r2SCAN with HSE06's shift run on amorphous La₀.₆₄Al₀.₂₇Zr₀.₀₉O₁.₅₄₅ (remark: a learned potential made the glass) finished: calculated optical gap E_opt from Tauc extrapolation = 5.373 eV, n(633 nm) = 1.986